Calculated properties

ZnPb3S4 (C2/m) by DD-r2SCANH -> calculated Eg 1.4 eV